Calculated properties

compound	case	functional	remark	core-level O 1s binding energy (from the vacuum level of the adsorbate-free surface, calibrated to one measured line) [eV]	core-level O 1s binding-energy shift (relative to the substrate's own line) [eV]
amorphous Al₂O₃ with 7.2 OH groups/nm²	surface O atom (bonded to H and Al, and to Ga of the adsorbate; 0.6 Å below the adsorbate-free surface's top heavy atom) beside intact adsorbed GaEt3, coverage 0.90 per nm²	PBEsol ΔSCF on r2SCAN+rVV10 geometries	its lab check passed, but had no case like this; one small patch, and a learned potential made the glass; the surface is metastable, as it has a lower form	536.96	0.92